Simulation summary

According to r²SCAN, Ti4Co9Al3 (P4/mmm) has a formation energy of -0.5 eV per atom.